Simulation summary

Crystal  Symmetry  experimental value  Functional  Remark  Result
ScRh4Al3  P4/mmm  -  r2SCAN  -  Fermi-level DOS projected onto Sc 3d orbitals (per eV per Sc atom) 0.20; Fermi-level DOS projected onto Rh 4d orbitals (per eV per Rh atom) 0.26; Fermi-level DOS projected onto Al 3p orbitals (per eV per Al atom) 0.15
CsMgPdCl6  C2  -  r2SCAN+rVV10  -  electron effective mass m* 7.90 m_e
Ba2Au3Zn4Ga  P-4m2  -  r2SCAN  -  bandwidth of hyperbolic dispersion 0.00 eV; mean ε2 over 800–2500 nm (interband only, no Drude term) 40
BaPdP2O7  Pnma  -  r2SCAN  -  compression modulus 34 GPa
NiAu2GeO4  P2/m  -  r2SCAN+U  -  net magnetic moment μ 0.00 μB per atom
NiRhPdPt  I-4m2  -  r2SCAN  -  unscreened free-electron (Drude) plasma energy 5.18 eV; smallest principal value of unscreened ħω_p 4.25 eV; −Re(ε)/Im(ε) at a wavelength of 633 nm 0.71; fraction of incident sunlight absorbed by an opaque specimen 26 %; luminous transmittance T_lum for a 10 nm thin film 16 %; bandwidth of hyperbolic dispersion 0.00 eV
Ca2PbSnS4  P2/m  -  r2SCAN  -  hole effective mass perpendicular to the ab plane 0.31 m_e; hole eff. mass (a direction) 0.43 m_e; hole mass along the b-axis 0.43 m_e
Y6C3OS2  C2/m  -  r2SCAN  -  Fermi-level DOS projected onto Y 4d orbitals (per eV per Y atom) 0.011; Fermi-level DOS projected onto C 2p orbitals (per eV per C atom) 0.028; Fermi-level DOS projected onto O 2p orbitals (per eV per O atom) 0.007; Fermi-level DOS projected onto S 3p orbitals (per eV per S atom) 0.004
Ba2ZrTiN4  P4mm  -  r2SCAN  -  elastic tensor component C11 175 GPa; elastic tensor component C12 121 GPa; elastic tensor component C13 71.7 GPa; elastic tensor component C33 126 GPa; elastic tensor component C44 36.6 GPa; elastic tensor component C66 114 GPa
Bi2ZrF11  Ibam  -  r2SCAN  -  unscreened free-electron (Drude) plasma energy 1.51 eV; smallest principal value of unscreened ħω_p 0.31 eV; lowest plasmon energy 1.76 eV; transparency bandwidth above the plasmon resonance 1.91 eV; fraction of incident sunlight absorbed by an opaque specimen 81 %; luminous transmittance T_lum for a 10 nm thin film 95 %
orthorhombic TmRh4B4  -  band gap = 0 eV (orthorhombic LuRh4B4 type, a metal, no gap)  r2SCAN  4f levels left out  computed E_gap 0.00 eV
Cu3Te2S  Cmcm  -  r2SCAN  -  formation energy -0.14 eV atom⁻¹